DFT results

monoclinic TaTe8Zr3 [P2/m, No. 10] by PBE+D3(BJ) => avg. interlayer spacing 6.528 Å
monoclinic In2SSe2 [Cm, No. 8] by PBE+D3(BJ) => avg. interlayer spacing 9.305 Å
SnSSe [C2/m] by PBE+D3(BJ) => avg. interlayer spacing 5.918 Å
monoclinic Hf2S3Se5Sn2 [Cm, No. 8] by r2SCAN+D3(BJ) => avg. interlayer spacing 6.149 Å
monoclinic In4S2SeTe [Cm, No. 8] by PBE+D3(BJ) => avg. interlayer spacing 8.423 Å
monoclinic MoSSe [C2/m, No. 12] by r2SCAN+D3(BJ) => avg. interlayer spacing 6.384 Å
Bi2Sb2S3Te2Se [Cm] by PBE+D3(BJ) => avg. interlayer spacing 9.057 Å
monoclinic Hf3S10Zr2 [C2/m, No. 12] by PBE+D3(BJ) => avg. interlayer spacing 5.739 Å
TiSnS2Se2 [C2/m] by PBE+D3(BJ) => avg. interlayer spacing 5.760 Å
HfSn2S4Se2 [Cm] by PBE+D3(BJ) => avg. interlayer spacing 5.907 Å
monoclinic MoS2Se2Sn [Pm, No. 6] by PBE+D3(BJ) => avg. interlayer spacing 5.723 Å
monoclinic In4SSe2Te [Cm, No. 8] by r2SCAN+D3(BJ) => avg. interlayer spacing 8.546 Å
HfS3 [P21/m] by PBE+D3(BJ) => avg. interlayer spacing 8.807 Å
monoclinic HfSe6SnZr [Cm, No. 8] by PBE+D3(BJ) => avg. interlayer spacing 6.077 Å
monoclinic Br4CdPb [P2/m, No. 10] by rev-vdW-DF2 => avg. interlayer spacing 6.259 Å
W3S4Se2 [Cm] by PBE+D3(BJ) => avg. interlayer spacing 6.159 Å
Bi2ScSbSe2Te4 [Pm] by PBE+D3(BJ) => avg. interlayer spacing 9.864 Å
monoclinic BiSb3Se4Te2 [Pm, No. 6] by r2SCAN+D3(BJ) => avg. interlayer spacing 9.898 Å
Hf2TiSe3Te3 [Cm] by PBE+D3(BJ) => avg. interlayer spacing 6.304 Å
monoclinic Ga5InS2Se4 [Cm, No. 8] by PBE+D3(BJ) => avg. interlayer spacing 7.950 Å
monoclinic Pt2SSe3 [Cm, No. 8] by r2SCAN+D3(BJ) => avg. interlayer spacing 5.220 Å
VSn2S3Se3 [Cm] by PBE+D3(BJ) => avg. interlayer spacing 5.664 Å
monoclinic NbS5Se3W3 [Cm, No. 8] by PBE+D3(BJ) => avg. interlayer spacing 6.076 Å
monoclinic MoReS4 [Cm, No. 8] by PBE+D3(BJ) => avg. interlayer spacing 6.006 Å
WMoTe4 [Pm] by PBE+D3(BJ) => avg. interlayer spacing 6.695 Å
monoclinic MoReS6W [Cm, No. 8] by r2SCAN+D3(BJ) => avg. interlayer spacing 6.109 Å
monoclinic Pt2SSe5Sn [Cm, No. 8] by PBE+D3(BJ) => avg. interlayer spacing 5.209 Å
Pb2SnO3 [P21/m] by rev-vdW-DF2 => avg. interlayer spacing 4.996 Å
monoclinic PtS2Se2Sn [Pm, No. 6] by PBE+D3(BJ) => avg. interlayer spacing 5.350 Å
monoclinic PdS6Ta2 [C2/m, No. 12] by PBE+D3(BJ) => avg. interlayer spacing 5.696 Å
monoclinic As3I3Te2W4 [Pm, No. 6] by PBE+D3(BJ) => avg. interlayer spacing 13.26 Å
Hf2S2SeTe [Pm] by r2SCAN+D3(BJ) => avg. interlayer spacing 6.274 Å